First-principles data

Within r2SCAN+rVV10, the (11-1) facet of TlGa2I3 (P2_1/m) (remark: perhaps lowered by a distortion) is found to have a γ_surf of 0.25 J/m^2.

Ni6PtO8 (Fm-3m) was studied in r2SCAN+U, where its theoretical density equals 7.51 g/cm³ and its signed distance to the hull of all other phases (positive above) equals 14 meV/atom.

TiCuGe (Pnma) was studied in r2SCAN+rVV10, where its spin polarization of the current (negative for minority spin) equals 0.00 %, its √⟨v_F²⟩ equals 2.48 10⁵ m/s, its min. plasma freq. over all directions equals 2.19 eV, its ρ × λ equals 19.5 10⁻¹⁶ Ω m², its minimum ρλ over the transport axes equals 13.6 10⁻¹⁶ Ω m² and its resistivity × electron MFP, worst axis equals 25.6 10⁻¹⁶ Ω m².

TmYO2(O2) (Cm) was studied in r²SCAN, where its K0 equals 164 GPa.